{"formula": "Ni2IrSr2", "sg": "Immm, No. 71", "xc": "PET-OMat-S (machine-learned potential)", "heat of formation [eV atom⁻¹]": -0.14}
{"formula": "Pb3SnRh2", "sg": "Pn-3m, No. 224", "xc": "DFT-PBEsol", "heat of formation [eV atom⁻¹]": -0.11}
{"formula": "InTi2", "sg": "P6_3/mmc, No. 194", "xc": "DFT-PBEsol", "heat of formation [eV atom⁻¹]": -0.16}
{"formula": "Ruddlesden-Popper Fe2Sr3O6", "xc": "DFT (r2SCAN)", "remark": "not the ground state", "heat of formation [eV atom⁻¹]": -2.47, "experiment": "formation enthalpy = -684.6 kcal/mol (298 K)"}
{"formula": "HfPt2Ag", "sg": "P4/mmm", "xc": "hybrid DFT (HSE06)", "heat of formation [eV atom⁻¹]": -0.88}
{"formula": "Ga2In3P4Sb", "sg": "R3m, No. 160", "xc": "SCAN+rVV10", "remark": "doubtful: it includes the strain energy of another functional's geometry", "heat of formation [eV atom⁻¹]": -0.23}
{"formula": "SnInAg", "sg": "Amm2, No. 38", "xc": "DFT (LDA)", "remark": "doubtful: it includes the strain energy of another functional's geometry", "heat of formation [eV atom⁻¹]": 0.02}
{"formula": "Ru3Nb", "sg": "P6_3/mmc, No. 194", "xc": "optB88-vdW", "heat of formation [eV atom⁻¹]": -0.12}